tetragonal ZrNi2Si2 [I4/mmm], Si-site Co, 1 in 10; HSE06; energy of substitution: 3.3 eV